Computed values

Crystal, Space group, Case, Functional, Remark, Result
MgRh2Bi4, "R-3m, #166", "Mg-site Ag (AgMg), 1 in 4", MS-B86bl, doubtful: it includes the strain energy of another functional's geometry, substitution energy E_sub 0.95 eV
PdAuSn6Sb2, "C2, #5", "(1 0 0)-oriented surface, 11.6 Å film", DFT-PBEsol, "doubtful: the cells may differ in a second way, such as a distortion that only some of them made, so their differences needn't come from the stated change", work function Φ 4.19 eV
TiPtCo2, P21/m, -, EAM (force field), -, polycrystalline shear modulus in the Voigt-Reuss-Hill approximation 45.45 GPa; isotropic Young's modulus in the Voigt–Reuss–Hill (VRH) scheme 125.6 GPa; highest Γ-point phonon frequency of the simulation cell 303.6 cm^-1; Poisson's ratio (Hill) 0.382; vL (polycrystal) 4.609 km s⁻¹; transverse acoustic velocity vT in polycrystalline form 2.015 km s⁻¹
Sc2PbZrO6, R3, -, DFT-HSE06, -, cell length a 5.554 angstrom; cell length c 14.62 angstrom